Compound & Symmetry & Method & Maximum principal value of the scandium Born effective charge tensor [e] \\
\hline
rhombohedral Sc₆IrO₁₂ & R3̄, No. 148 & derived from Berry phases for the Born charges (r2SCAN) & 4.78 \\